Formula & Space group & System & Method & Result \\
\hline
Cu$_2$SrO$_2$ & I4$_1$/amd & temperature: 300 & PET-MAD, anharmonic (SCPH), on a structure that the potential relaxed and DFT didn't & lowest static phonon frequency in the supercell at 300 K (SCPH, machine-learned potential) 35 cm⁻¹; static ω of the softest cell-doubling phonon (T = 300 K, SCPH, ML potential) 50 cm⁻¹; lowest static optical phonon frequency at Γ, if that mode is polar (SCPH, ML potential, 300 K) 58 cm⁻¹; SCPH anharmonicity parameter σ at T = 300 K with quantum nuclear motion, using a machine-learning interatomic potential 0.27; F$_{vib}$(300 K, SCPH, MLIP) -2.7 meV per atom; dynamical stabilization temperature (SCPH, machine-learned potential) 0.0 K \\
fresnoite (TiBa$_2$Si$_2$O$_8$) & - & temperature: 300 & PET-OMAD, anharmonic (SCPH), on a structure that the potential relaxed and DFT didn't & lowest static phonon frequency in the supercell at 300 K (SCPH, machine-learned potential) 25 cm⁻¹; static ω of the softest cell-doubling phonon (T = 300 K, SCPH, ML potential) 25 cm⁻¹; SCPH anharmonicity parameter σ at T = 300 K with quantum nuclear motion, using a machine-learning interatomic potential 0.22; F$_{vib}$(300 K, SCPH, MLIP) 41.3 meV per atom; dynamical stabilization temperature (SCPH, machine-learned potential) 0.0 K; degree of anharmonicity σ at 300 K from SCPH with a machine-learning interatomic potential, neglecting zero-point vibrations 0.21 \\
YGa3B4O12 & R32 & temperature: 300 & PET-MAD, anharmonic (SCPH), on a structure that the potential relaxed and DFT didn't & lowest static phonon frequency in the supercell at 300 K (SCPH, machine-learned potential) 50 cm⁻¹; static ω of the softest cell-doubling phonon (T = 300 K, SCPH, ML potential) 59 cm⁻¹; lowest static optical phonon frequency at Γ, if that mode is polar (SCPH, ML potential, 300 K) 50 cm⁻¹; SCPH anharmonicity parameter σ at T = 300 K with quantum nuclear motion, using a machine-learning interatomic potential 0.22; F$_{vib}$(300 K, SCPH, MLIP) 80.6 meV per atom; dynamical stabilization temperature (SCPH, machine-learned potential) 0.0 K \\
GaTi$_3$N & Cmcm & temperature: 300 & PET-OMAD, anharmonic (SCPH), on a structure that the potential relaxed and DFT didn't & lowest static phonon frequency in the supercell at 300 K (SCPH, machine-learned potential) 71 cm⁻¹; static ω of the softest cell-doubling phonon (T = 300 K, SCPH, ML potential) 80 cm⁻¹; SCPH anharmonicity parameter σ at T = 300 K with quantum nuclear motion, using a machine-learning interatomic potential 0.16; F$_{vib}$(300 K, SCPH, MLIP) 23.2 meV per atom; dynamical stabilization temperature (SCPH, machine-learned potential) 0.0 K; degree of anharmonicity σ at 300 K from SCPH with a machine-learning interatomic potential, neglecting zero-point vibrations 0.14 \\
chalcopyrite AlAgSe$_2$ & I-42d & temperature: 300 & PET-OMAD, anharmonic (SCPH), on a structure that the potential relaxed and DFT didn't & lowest static phonon frequency in the supercell at 300 K (SCPH, machine-learned potential) 22 cm⁻¹; static ω of the softest cell-doubling phonon (T = 300 K, SCPH, ML potential) 27 cm⁻¹; lowest static optical phonon frequency at Γ, if that mode is polar (SCPH, ML potential, 300 K) 24 cm⁻¹; SCPH anharmonicity parameter σ at T = 300 K with quantum nuclear motion, using a machine-learning interatomic potential 0.29; F$_{vib}$(300 K, SCPH, MLIP) -34.9 meV per atom; dynamical stabilization temperature (SCPH, machine-learned potential) 0.0 K \\
BiCd$_4$O$_{10}$B$_3$ & Cm & temperature: 300 & PET-MAD, anharmonic (SCPH), on a structure that the potential relaxed and DFT didn't & lowest static phonon frequency in the supercell at 300 K (SCPH, machine-learned potential) -34 cm⁻¹; static ω of the softest cell-doubling phonon (T = 300 K, SCPH, ML potential) -4 cm⁻¹; lowest static optical phonon frequency at Γ, if that mode is polar (SCPH, ML potential, 300 K) -34 cm⁻¹; SCPH anharmonicity parameter σ at T = 300 K with quantum nuclear motion, using a machine-learning interatomic potential 0.27; degree of anharmonicity σ at 300 K from SCPH with a machine-learning interatomic potential, neglecting zero-point vibrations 0.28 \\
InHg$_2$CuSe$_4$ & Cm & temperature: 300 & PET-MAD, anharmonic (SCPH), on a structure that the potential relaxed and DFT didn't & lowest static phonon frequency in the supercell at 300 K (SCPH, machine-learned potential) 15 cm⁻¹; static ω of the softest cell-doubling phonon (T = 300 K, SCPH, ML potential) 17 cm⁻¹; lowest static optical phonon frequency at Γ, if that mode is polar (SCPH, ML potential, 300 K) 21 cm⁻¹; SCPH anharmonicity parameter σ at T = 300 K with quantum nuclear motion, using a machine-learning interatomic potential 0.34; F$_{vib}$(300 K, SCPH, MLIP) -60.9 meV per atom; dynamical stabilization temperature (SCPH, machine-learned potential) 0.0 K \\
Zn$_2$LaPN$_4$ & I-42m & temperature: 300 & PET-OMat, anharmonic (SCPH), on a structure that the potential relaxed and DFT didn't & lowest static phonon frequency in the supercell at 300 K (SCPH, machine-learned potential) 66 cm⁻¹; static ω of the softest cell-doubling phonon (T = 300 K, SCPH, ML potential) 72 cm⁻¹; SCPH anharmonicity parameter σ at T = 300 K with quantum nuclear motion, using a machine-learning interatomic potential 0.20; F$_{vib}$(300 K, SCPH, MLIP) 43.4 meV per atom; dynamical stabilization temperature (SCPH, machine-learned potential) 0.0 K; degree of anharmonicity σ at 300 K from SCPH with a machine-learning interatomic potential, neglecting zero-point vibrations 0.18 \\